Calculated properties

Within HSE06@PBE, monoclinic Pt1 S4 Zr1 (No. 10) (ε_biax = -1% in the (100) plane) is found to have a computed band gap E_g of 1.2 eV.
SnGe (F-43m) was studied in DFT (PBEsol), where its bulk elastic modulus equals 52 GPa.
Within PET-OMat-S (machine-learned potential), NbW2Re (P4mm) (remark: without LO-TO splitting) is found to have an ω_max(Γ) of 244 1/cm.
Within r²SCAN+rVV10, monoclinic Co1 Ru1 Si1 (No. 6) is found to have an average volume per atom of 12 Å³ per atom.
An isolated sheet of S3 Se1 Ti1 W1 was studied in PET-OMat-S (machine-learned potential), where its ΔE_f equals -0.9 eV/atom.
Within RPBE, CaSrTi2O6 (P4/mmm) (at 6 GPa) is found to have a computed smallest direct gap of 2.289 eV.
Within HSE06@PBE, Y3TaO7 (C2221) (+2% uniaxial strain along [010]) is found to have a computed smallest direct gap of 5.662 eV.
monoclinic Al1 Bi1 Ga2 O6 (No. 8) was studied in DFT (PBEsol), where its average distance from the Bi site to its 6 nearest neighbors equals 2.320 Å.
tetragonal Hf1 O2 S1 Sn1 (No. 123) was studied in SevenNet-0 (machine-learned potential), where its Hill-averaged shear modulus G_H equals 58.55 GPa, its VRH Young's modulus equals 152.6 GPa, its elastic tensor component C11 equals 327.4 GPa, its elastic tensor component C12 equals 107.1 GPa, its elastic tensor component C13 equals 41.48 GPa and its elastic tensor component C33 equals 190.9 GPa.
alpha-MgH2 (P42/mnm) was studied in DFT-LDA, where its computed band gap E_g equals 3.4 eV.
cubic perovskite CsCdF3 (No. 221) (ε_biax = +1% in the (001) plane) was studied in SevenNet-0 (machine-learned potential), where its total energy per atom referenced to zero strain equals 1.180 meV atom⁻¹ and its half-trace of the in-plane stress tensor (compression negative) equals 0.975 GPa.
Mg2CdHgTe4 (Cm) was studied in PET-OMat-S (machine-learned potential) (remark: without LO-TO splitting), where its ω_max(Γ) equals 247 1/cm.
Within PET-OMat-S (machine-learned potential), rhombohedral Cr3 Ge2 Mo3 (No. 155) is found to have an average volume per atom of 14 Å³ per atom.
Within DFT-LDA, orthorhombic S8 V1 W3 (No. 25) (uniaxial strain ∥ [100]: -0.8%) is found to have an electronic density of states near the Fermi level (within about 0.4 eV) of 0.235 states/eV per atom.
Within PBE+D3, orthorhombic Cd1 P2 Sr2 (No. 72) (keeping the Sr2ZnP2 lattice) is found to have a harmonic mean of the directional hole effective masses of 0.368 m_e.
Within MACE-MPA-0+D3(BJ) (machine-learned potential), LaYAl2O6 (R32) (-0.8% uniaxial strain along [0001]) is found to have an average volume per atom of 11 Å³ per atom.
Within DFT (PBEsol), TiTa2 (Fd-3m) is found to have a wavenumber of the lowest-lying optical phonon at the Brillouin zone centre (negative if imaginary) of 44.42 1/cm.
hexagonal Mg2 O3 Zn1 (No. 187) was studied in optB86b-vdW+U (remark: doubtful: it includes the strain energy of another functional's geometry), where its total-energy difference E − E(ordered P-3m1) equals -4.545 meV atom⁻¹.
CdAgZn2 (Fm-3m) (on the lattice of MgAgZn2) was studied in DFT (PBE), where its electronic density of states near the Fermi level (within about 0.2 eV) equals 0.180 states/eV per atom and its average Fermi velocity equals 15.73 10⁵ m/s.
Within DFT (PBE), Co5Zn3Ge2 (Cmcm) is found to have a lattice constant a of 3.888 Å, a unit-cell edge length b of 11.86 Å and a lattice parameter c of 11.42 Å.
double perovskite Cs2CuBiBr6 was studied in MACE-MPA-0 (machine-learned potential), where its average volume per atom equals 35 Å³ per atom.
tetragonal Nb1 O6 Pb2 Sc1 (No. 123) was studied in DFT (PBEsol) (remark: without LO-TO splitting), where its ω_max(Γ) equals 747 1/cm.
monoclinic C1 Nb1 Si1 Sn1 (No. 8) was studied in PET-OMat-S (machine-learned potential), where its ΔE_f equals 0.4 eV/atom.
orthorhombic Fe4 O6 Pb1 Sr1 (No. 65) was studied in DFT (PBE), where its ΔE_f equals -1.2 eV/atom.